DFT results

When Si0.5Ge0.5(100) p(2×2) buckled-dimer surface with 9.8 O atoms nm⁻² adsorbed on the initially clean surface (in-plane supercell area: 1.23 nm2) is calculated with r2SCAN+rVV10 (remark: a rebuilt layer, which a real surface needn't reach; one random arrangement of the alloy), the mean net atomic charge (Bader) of added O with 2 Si neighbors is -1.69 e and the d(O-Si), mean for added O bonded to 2 Si is 1.635 angstrom.

We ran r2SCAN+rVV10 on the clean Ta(110) surface after uptake of 3.3 O atoms/nm² (in-plane supercell area: 0.92 nm2) and found that its mean net atomic charge (Bader) of added O with 3 Ta neighbors is -1.28 e and its d(O-Ta), mean for added O bonded to 3 Ta is 2.037 angstrom.

We ran r2SCAN+rVV10 on a-Si3N4 with F and NH (rearranged) plus 5.2 adsorbed HF per nm² (in-plane supercell area: 1.16 nm2) (remark: a rebuilt layer, which a real surface needn't reach; one patch of a glass that a learned potential made) and found that its mean net atomic charge (Bader) of added F with 1 Si neighbors is -0.87 e and its d(F-Si), mean for added F bonded to 1 Si is 1.620 angstrom.

When fluorinated rutile TiO2(110) in a reconstructed form, with terminal F and bridging F, after 2.6 O nm⁻² were each exchanged for 2 F (in-plane supercell area: 1.15 nm2) is calculated with r2SCAN+rVV10 (remark: a rebuilt layer, which a real surface needn't reach; sensitive to the slab's thickness), the average Bader charge of added F bonded to 2 Ti, at least one of which lies more than 0.6 Å above it is -0.72 e and the mean F–Ti bond distance for added F coordinated to 2 Ti and lying more than 0.6 Å below at least one of them is 2.011 angstrom.

We ran r2SCAN+rVV10 on initially bare Nb(110), after adsorbing 9.8 O per nm² (0.92 nm² cell) and found that its mean net atomic charge (Bader) of added O with 3 Nb neighbors is -1.20 e and its d(O-Nb), mean for added O bonded to 3 Nb is 2.040 angstrom.

We ran r2SCAN+rVV10 on pristine GaN(10-10) after adsorption of 4.1 HBr/nm² (in-plane supercell area: 0.99 nm2) and found that its mean net atomic charge (Bader) of added Br with 1 Ga neighbors is -0.56 e and its d(Br-Ga), mean for added Br bonded to 1 Ga is 2.323 angstrom.

We ran r2SCAN+rVV10 on the clean Ir(100) surface after uptake of 10.2 S atoms/nm² (in-plane supercell area: 1.18 nm2) and found that its mean net atomic charge (Bader) of added S with 4 Ir neighbors is -0.21 e and its d(S-Ir), mean for added S bonded to 4 Ir is 2.369 angstrom.

When the clean Cu(111) surface after uptake of 18.2 Br atoms/nm² (in-plane supercell area: 0.66 nm2) is calculated with r2SCAN+rVV10 (remark: a lower structure may exist; a rebuilt layer, which a real surface needn't reach), the mean net atomic charge (Bader) of added Br with 3 Cu neighbors is -0.44 e and the d(Br-Cu), mean for added Br bonded to 3 Cu is 2.462 angstrom.